crystal & space group & functional & remark & result & experiment \\
\hline
Ba3IrO7 & P4/mbm & DFT-r2SCAN & - & TD-DFT optical penetration depth δp at λ = 30.4 nm 23.6 nm; TD-DFT optical penetration depth δp at λ = 58.4 nm 5.3 nm; TDDFT reflectance at 30.4 nm 1.28 %; TDDFT reflectance at 58.4 nm 14.2 % & - \\
Sr4GaSi3 & No. 25 & DFT-PBEsol & - & mass density 3.79 g/cc; energy above the convex hull of competing phases 2 meV/atom; N(EF) 0.34 per eV per atom & - \\
AlGeTe3 & No. 162 & DD-RSH-CAM with spin-orbit coupling & - & computed band-gap energy 1.43 eV & - \\
Ta2SiC & No. 194 & DFT-r2SCAN & - & spin polarization P of the electric current (P < 0 for minority spin) 0.00 %; minimum directional plasma frequency 4.12 eV; highest Drude plasma frequency along any direction 5.38 eV; ρλ figure of merit 15.5 10⁻¹⁶ Ω m²; ρ0λ along the optimal transport axis 11.8 10⁻¹⁶ Ω m²; resistivity scaling figure of merit ρ0 × λ (worst axis) 18.4 10⁻¹⁶ Ω m² & - \\
HgCd2S3 & No. 9 & derived from AMSET without the carriers' screening of phonons (r2SCAN's bands fitted to HSE06's, with spin-orbit coupling), and from the phonons' Boltzmann equation (r2SCAN+rVV10) & - & peak n-type ZT at 600 K with the lattice thermal conductivity scaled from 300 K 0.372 & - \\
AgBiS & No. 62 & DFT-HSE06 & without spin-orbit coupling & computed band-gap energy 0.61 eV & - \\
Ru3Si7 (111) & No. 229 & DFT-PBEsol & - & work function 4.81 eV & - \\
1T-palladium ditelluride & - & r2SCAN+rVV10 & - & mass density 8.18 g/cc; energy above the convex hull of competing phases -52 meV/atom; cohesive energy (E_coh) 3.50 eV atom⁻¹; N(EF) 0.47 per eV per atom & density 8.3 g/cm³ (Cd(OH)2 (C6) type, single crystal, X-ray density) \\
Sr2NdTaO6 & P21/c & DFT-r2SCAN & - & compression modulus 141 GPa & - \\
BiSc3Te2 & No. 71 & r2SCAN with the coupling to phonons & - & Sommerfeld constant γ from r2SCAN 12.86 mJ/(mol K²) & - \\
ZrSn(BO3)2 & No. 148 & DFT-HSE06 & - & V/N 12.2 Å^3/atom & - \\
BiRuO4 & No. 14 & Meep, on r2SCAN with the gap of HSE06 & - & wire-grid polarizer extinction ratio at 248 nm 23.3 dB; pass-axis transmittance of the wire grid at 248 nm 49 % & - \\